First-principles data

## monoclinic La3YSc4O12 (Pm, No. 6)
r2SCAN meta-GGA results
La 5d electron count per atom (filled states): 1.2
barycentre of the filled part of the La 5d band referenced to the valence band edge E_v: -2.09 eV
La 4f electron count per atom (filled states): 0.2
barycentre of the filled part of the La 4f band referenced to the valence band edge E_v: -1.19 eV
Y 4d electron count per atom (filled states): 1.1
barycentre of the filled part of the Y 4d band referenced to the valence band edge E_v: -2.08 eV

## orthorhombic Sr2SnGeTe5 (Cmc21, No. 36)
r2SCAN+rVV10 results
Sn 5s electron count per atom (filled states): 1.8
tin 5s band centre (filled states only, Fermi level at zero): -6.04 eV
Sn 5p electron count per atom (filled states): 2.0
Ge 4s electron count per atom (filled states): 1.5
germanium 4s band centre (filled states only, Fermi level at zero): -9.32 eV
Ge 4p electron count per atom (filled states): 2.4

## La4PdO7 (C2/m)
r2SCAN shifted to the HSE06 gap results
calculated offset of the absorption onset above the band gap: 0.38 eV
photon energy at which the direct absorption coefficient reaches 10 μm⁻¹: 3.87 eV
absorption coefficient at 589 nm from direct transitions: 0.00 per μm
ideal solar conversion efficiency of a 0.5 micron thick PV cell without phonon-assisted absorption: 5.8 %

## monoclinic ScPuCl6 (C2/m, No. 12)
r2SCAN+rVV10 shifted to the HSE06 gap results
RI (long-wavelength limit): 1.78
ion-clamped dielectric constant: 3.16
optical constant n at 589 nm: 1.81
static electronic birefringence: 0.088
birefringence at 589 nm: 0.098
reciprocal dispersive power: 39

## orthorhombic KLuCuS3 (Cmcm, No. 63)
r2SCAN meta-GGA results
d_NN(Cu–S): 2.28 Å
d_NN(Lu–S): 2.66 Å
d_NN(K–S): 3.25 Å

## Fr2NaAu2 (C2/c)
r2SCAN meta-GGA results
ρλ along the worst axis: 72.1 ×10⁻¹⁶ Ω m²

## cubic Ba2OsH6 (Fm-3m, No. 225)
r2SCAN shifted to the HSE06 gap results
photon energy at which the direct absorption coefficient reaches 10 μm⁻¹: 4.14 eV
absorption coefficient at 589 nm from direct transitions: 0.00 per μm
ideal solar conversion efficiency of a 0.5 micron thick PV cell without phonon-assisted absorption: 1.3 %

## ZnPuF6·3H2O (P-1)
r2SCAN+U results
convex hull distance ΔE_hull: 0.0 meV/atom
ρ_calc: 4.83 g cm⁻³